amorphous mixed oxide of indium, gallium and zinc in the atomic proportions 10:1:1, O atom (bonded to 3 In; 3.32 Å from the defect) at an O vacancy (charge +2; the missing O was bonded to 2 In and 2 Zn; nearest metals Zn at 2.2 Å, In at 2.3 Å, In at 2.5 Å, Zn at 2.5 Å and In at 3.4 Å) by HSE06 on r2SCAN geometries (remark: such values missed their lab check; a learned potential made the glass) => C_Q(¹⁷O) 4.84 MHz
amorphous In-Ga oxide (In:Ga = 1:2), O atom (bonded to 1 In and 2 Ga at 1.84 to 2.20 Å), defect-free, quenched sample 7 by r2SCAN meta-GGA (remark: such values missed their lab check; a learned potential made the glass) => C_Q(¹⁷O) -4.31 MHz, asymmetry parameter of the nuclear quadrupole interaction 0.53
amorphous mixed oxide of indium, gallium and zinc in the atomic proportions 3:1:1, O atom (bonded to 2 In and 2 Zn; to 2 In and 1 Zn without the defect; 2.71 Å from the defect) at interstitial H (charge -1; as a hydroxyl; nearest metals Zn at 2.4 Å, In at 2.6 Å, Ga at 2.6 Å, In at 2.7 Å and In at 2.9 Å) by LAK on r2SCAN geometries (remark: such values missed their lab check; a learned potential made the glass; metals trap two of the electrons, and in HSE06 such forms are almost never as stable as charge +1; includes a lasting rearrangement of the glass) => C_Q(¹⁷O) -1.96 MHz
amorphous mixed oxide of indium, gallium and zinc in the atomic proportions 2:1:3, O atom (bonded to 2 In and 2 Zn at 1.98 to 2.13 Å), no defects, quench #6 by r2SCAN meta-GGA (remark: such values missed their lab check; a learned potential made the glass) => C_Q(¹⁷O) -2.94 MHz, asymmetry parameter of the nuclear quadrupole interaction 0.26
amorphous In-Zn oxide (In:Zn = 1:2), O atom (bonded to 4 In; 3.83 Å from the defect) at an O vacancy with one H 2.9 Å away (charge -1; as H on metal; the missing O was bonded to 1 In and 3 Zn; the metals nearest to the vacant site are Zn at 1.5 Å, Zn at 1.6 Å, Zn at 1.9 Å, In at 2.7 Å and In at 2.9 Å) by r2SCAN meta-GGA (remark: such values missed their lab check; a learned potential made the glass; metals trap two of the electrons, and in HSE06 such forms are almost never as stable as charge +1) => C_Q(¹⁷O) -0.79 MHz, asymmetry parameter of the nuclear quadrupole interaction 0.41
amorphous mixed oxide of indium, gallium and zinc in the atomic proportions 5:1:3, O atom (bonded to 1 In, 1 Ga and 2 Zn; 3.21 Å from the defect) at an O vacancy holding one H (charge +1; as H on metal; the missing O was bonded to 2 In and 2 Zn; nearest metals Zn at 1.9 Å, Zn at 2.0 Å, In at 2.2 Å, In at 2.4 Å and Ga at 3.3 Å) by LAK on r2SCAN geometries (remark: such values missed their lab check; a learned potential made the glass) => C_Q(¹⁷O) -1.84 MHz
amorphous oxide of Ga and Zn in the atomic ratio 1:2, O atom (bonded to 2 Ga and 1 Zn at 1.84 to 1.94 Å), no defects, quench #5 by r2SCAN meta-GGA (remark: such values missed their lab check; a learned potential made the glass) => C_Q(¹⁷O) 4.99 MHz, asymmetry parameter of the nuclear quadrupole interaction 0.43
amorphous mixed oxide of indium, gallium and zinc in the atomic proportions 3:2:1, O atom (bonded to 1 In, 1 Ga and 1 Zn; 2.82 Å from the defect) at interstitial H (charge -1; as H on metal; nearest metals In at 1.8 Å, In at 1.9 Å, In at 2.7 Å, In at 3.0 Å and Zn at 3.2 Å) by LAK on r2SCAN geometries (remark: such values missed their lab check; a learned potential made the glass; usually not the lowest form at this charge) => C_Q(¹⁷O) 5.01 MHz